{"compound": "NbWSe4", "space_group": "Pmmn", "method": "PBE+D3(BJ)", "energy of formation [eV/atom]": -0.70}
{"compound": "BP (boron monophosphide)", "space_group": "P63/mmc", "method": "DFT (LDA)", "energy of formation [eV/atom]": 0.02, "experiment": "BP (phase not stated): formation enthalpy -27.6 kcal/mol (298 K, crystalline, fluorine bomb calorimetry)"}
{"compound": "Ge3Sn3N8", "space_group": "P-6", "method": "DFT-PBE", "energy of formation [eV/atom]": 0.22}
{"compound": "Sn4Si3GeO16", "space_group": "Pmm2", "method": "MACE-MPA-0+D3(BJ) (machine-learned potential)", "energy of formation [eV/atom]": -2.18}
{"compound": "TaNbP2", "space_group": "Pmm2", "method": "DFT-PBEsol", "energy of formation [eV/atom]": -1.07}
{"compound": "TiPtS3Te", "system": "two-dimensional structure", "method": "DFT (r2SCAN)", "remark": "doubtful: it includes the strain energy of another functional's geometry", "energy of formation [eV/atom]": -0.81}
{"compound": "RuNiGeSi", "space_group": "Pmn21", "method": "DFT (r2SCAN)", "energy of formation [eV/atom]": -0.44}
{"compound": "In3GaAl4", "space_group": "Pm", "method": "PET-OMat-S (machine-learned potential)", "energy of formation [eV/atom]": 0.12}
{"compound": "Cd6S4TeSe", "space_group": "C222", "method": "DFT-PBE", "energy of formation [eV/atom]": -0.60}
{"compound": "Zn2AsBr", "space_group": "P2", "method": "SevenNet-l3i5 (machine-learned potential)", "energy of formation [eV/atom]": -0.36}
{"compound": "LaSc2GaO6", "space_group": "R3", "method": "DFT-PBE", "remark": "doubtful: it includes the strain energy of another functional's geometry", "energy of formation [eV/atom]": -3.01}
{"compound": "zinc-blende SiGe", "space_group": "F-43m", "method": "DFT-PBE", "energy of formation [eV/atom]": 0.03}
{"compound": "α-dititanium trioxide", "method": "RPBE", "remark": "doubtful: it includes the strain energy of another functional's geometry", "energy of formation [eV/atom]": -2.80, "experiment": "formation enthalpy -1520.8 kJ/mol (298 K)"}
{"compound": "Sn2GeSe6", "space_group": "C2/m", "method": "r2SCAN+D3(BJ)", "energy of formation [eV/atom]": -0.34}
{"compound": "SnGeS2Se2", "space_group": "P2/m", "system": "sheet, 1 layer", "method": "PET-OMat-S (machine-learned potential)", "remark": "doubtful: it includes the strain energy of another functional's geometry", "energy of formation [eV/atom]": -0.23}
{"compound": "MgZn3O4", "space_group": "R3m", "method": "DFT (r2SCAN)", "energy of formation [eV/atom]": -1.93}